Simulation summary

diamond-cubic germanium, gallium–vacancy pair (V$_{\mathrm{Ge}}$–Ga$_{\mathrm{Ge}}$), at the measured lattice, charge 0, spin 1/2, about Cs symmetry, nucleus: Ge with 4 Ge at 2.45 to 2.46 Å, 4.15 Å from the atom with the most spin, mean of 2 alike | PBEsol on HSE06 geometries (remark: sensitive to the k-mesh; rough, as it's sensitive to the k-mesh; the isotropic part lacks core polarization) | isotropic ⁷³Ge hyperfine coupling a: -9.70 MHz | axial ⁷³Ge hyperfine coupling b (A∥ = a + 2b): -1.03 MHz
zinc-blende SiGe, manganese on the silicon site (Mn$_{\mathrm{Si}}$), an ordered alloy, charge -1, spin 2, about Cs symmetry, nucleus: Ge with 3 Si at 2.37 to 2.39 Å and 1 Mn at 2.52 Å, 2.52 Å from the atom with the most spin | r2SCAN on HSE06 geometries (remark: may be spin-contaminated; the isotropic part lacks core polarization) | isotropic ⁷³Ge hyperfine coupling a: 12.0 MHz | axial ⁷³Ge hyperfine coupling b (A∥ = a + 2b): 2.64 MHz